| Compound | System | Theory | tr(ε^S)/3 (static, relative) | Long-axis (a) static dielectric constant, strain-clamped | Strain-clamped static dielectric constant εbb | Static dielectric constant along the polar c axis at fixed strain |
|---|---|---|---|---|---|---|
| polar orthorhombic Pca2_1 phase of HfO2 with 12.5% of its cations replaced by Y plane by plane in adjacent planes normal to its a axis and 3.12% of its O sites vacant for charge compensation | fully relaxed Hf28Y4O62 supercell | HSE06 hybrid DFT | 22.1 | 18.9 | 22.3 | 25.1 |